Calculated properties

Task: estimate the PBE result for Dy3Co6In2 (Im-3m).
Answer: lattice parameter a 9.145 angstrom

Task: estimate the PBE result for CuPbZr (P63/mmc).
Answer: lattice parameter a 4.590 angstrom, c-axis lattice parameter 6.507 angstrom, D_calc 10.13 g cm⁻³, mean nearest-neighbour (NN) spacing 2.803 angstrom, shortest Cu–neighbor distance in the first coordination shell 2.650 angstrom and maximum distance from Cu to its first-shell neighbors 2.650 angstrom

Task: estimate the PBE+D3(BJ) result for HfF2I2 (Cmmm) (+0.8% uniaxial strain along [100]).
Answer: lattice parameter a 4.175 angstrom, lattice parameter b 18.02 angstrom, c-axis lattice parameter 4.137 angstrom, D_calc 5.019 g cm⁻³, mean nearest-neighbour (NN) spacing 2.337 angstrom and shortest F–neighbor distance in the first coordination shell 2.068 angstrom

Q: What does PBEsol give for MoN2V (P4/mmm) (at 3 GPa)?
A: The lattice parameter a is 2.966 angstrom, the c-axis lattice parameter is 4.176 angstrom, the D_calc is 7.909 g cm⁻³, the mean nearest-neighbour (NN) spacing is 2.088 angstrom, the shortest Mo–neighbor distance in the first coordination shell is 2.088 angstrom and the maximum distance from Mo to its first-shell neighbors is 2.097 angstrom.

Task: estimate the PBEsol result for willemite-II Si3N4 (I-43d) (+2% uniaxial strain along [111]).
Answer: lattice parameter a 6.483 angstrom, D_calc 3.421 g cm⁻³, mean nearest-neighbour (NN) spacing 1.748 angstrom, shortest N–neighbor distance in the first coordination shell 1.746 angstrom, maximum distance from N to its first-shell neighbors 1.762 angstrom and mean lateral strain ε_lat -0.361 %
In experiments on unstrained Si3N4 (phase not stated), the density is 3.17 g/cm³ (ceramic, hot isostatically pressed, not stated).

Q: What does PBE give for Ag2CuSn (P3m1)?
A: The lattice parameter a is 3.094 angstrom, the c-axis lattice parameter is 9.031 angstrom, the D_calc is 8.825 g cm⁻³, the mean nearest-neighbour (NN) spacing is 2.783 angstrom, the shortest Cu–neighbor distance in the first coordination shell is 2.708 angstrom and the maximum distance from Cu to its first-shell neighbors is 3.094 angstrom.

Q: What does r2SCAN give for MoZrS4 (Cmmm)?
A: The lattice parameter a is 8.497 angstrom, the lattice parameter b is 8.583 angstrom, the c-axis lattice parameter is 3.455 angstrom, the D_calc is 4.157 g cm⁻³, the mean nearest-neighbour (NN) spacing is 2.431 angstrom and the shortest Mo–neighbor distance in the first coordination shell is 2.396 angstrom.

Q: What does PBE give for AsCo2Cu (Pnma)?
A: The lattice parameter a is 6.603 angstrom, the lattice parameter b is 6.774 angstrom and the c-axis lattice parameter is 4.570 angstrom.